TiZnGa2 [P4/mmm] by DFT-r2SCAN → elastic Debye temperature 439.6 K
Fe2PdNi5 [Pbam], +0.5% (001) biaxial strain by N12 → density of states within about 0.4 eV of the Fermi level 0.987 states/eV per atom, spin polarisation near the Fermi level -67.63 %, largest spin moment on one atom 2.819 μB
IrPt5 [C2/m], at 4 GPa by DFT-PBEsol → density of states within about 0.2 eV of the Fermi level 1.528 states/eV per atom
ZrPo [P63/mmc], +1% uniaxial strain along [1-100] by PBEsol+SOC → calculated band gap 0.00 eV
NaAu3GeTe4 [P-43m] by DFT (LDA) (remark: doubtful: it includes the strain energy of another functional's geometry) → energy of formation 0.04 eV per atom
MnFe2Al4 [R-3m] by PET-OMat-S (machine-learned potential) → shear modulus (Hill average) 45.41 GPa, Young's modulus (Hill average) 121.4 GPa, elastic constant C11 239.8 GPa, elastic constant C12 88.23 GPa, elastic constant C13 76.02 GPa, elastic constant C33 173.1 GPa
Hf6NiGa2 [P-62m] by MS2 → density of states within about 0.2 eV of the Fermi level 1.032 states/eV per atom
NbIr2Co [Amm2] by DFT-PBEsol → energy of formation -0.48 eV per atom
Cs2SnF6 [Fm-3m] by PET-MAD-S 1.6 (machine-learned potential) → bulk modulus 18 GPa
Pb3CdSe4 [P4/mmm], -1% biaxial strain in the (100) plane by DFT-HSE06 → calculated smallest direct gap 0.701 eV
CuAgCdSiSe2Te2 [C2] by PET-OMat-S+D3(BJ) (machine-learned potential) → volume 26.2 Å³ per atom
PtNiCu3Al5 [Cm] by MS-PBEl (remark: doubtful: it includes the strain energy of another functional's geometry) → energy of formation -0.51 eV per atom
ordered Al0.25Sc0.5In0.25N [P2/m] by MACE-MPA-0 (machine-learned potential) → lowest optical phonon at the zone centre (negative if imaginary) 122.4 cm⁻¹
Rh5Co [P-3m1], -0.5% biaxial strain in the (0001) plane by DFT-r2SCAN (remark: doubtful) → volume 13.3 Å³ per atom
GaSbAl4N2P4 [Cm] by DFT-PBEsol → transverse speed of sound in a polycrystal 3.479 km/s, elastic Debye temperature 443.5 K
CrCu2ZnN [P4/mmm], -4.5% equibiaxial strain in (001), other strain components zero by PBEsol+SOC → net moment 0.20 μB per atom
KAg3ZrSe2S2 [Cmm2], +1% (001) biaxial strain by AM05 → mean electron mass 0.31 electron masses
PtMoS4 [C2/m] by r2SCAN+rVV10 → density 6.164 g/cm³, mean distance to the nearest neighbour 2.406 Å, lattice constant a 12.27 Å, lattice constant b 3.403 Å, lattice constant c 6.189 Å, β of the conventional cell 119.1 °
Ca4PtAg [C2/c] by DFT-PBEsol → volume 28.9 Å³ per atom
Pt5Ag3 [R-3m] by DFT-r2SCAN → calculated band gap 0.00 eV
HgB2C8N8 [P-3m1], under an applied pressure of 1.5 GPa by HLE16 (remark: doubtful) → hole mass (harmonic mean over directions) 3.057 m_e
magnetite (iron(II,III) oxide) by DFT-HSE06 → net moment 0.57 μB per atom [experimental value: saturation moment per atom = 0.586 μB (approximate)]
Cd2Zn3Ga3 [R32], +1% (0001) biaxial strain by DFT-HSE06 (remark: doubtful) → density of states within about 0.2 eV of the Fermi level 0.251 states/eV per atom
C6H4BCl3N2Se [C2/m], under an applied pressure of 1.5 GPa by r2SCAN+D3(BJ) → lowest optical phonon at the zone centre (negative if imaginary) 62.72 cm⁻¹